Calculated properties

With rev-vdW-DF2, we obtain for CH2CHCHC adsorbed on Ir(111) a smallest bond length between C of the adsorbate and Ir of the surface of 1.99 Å, a max. C-C bond length (adsorbate) of 1.48 Å and a longest carbon-hydrogen bond length in the adsorbate of 1.10 Å.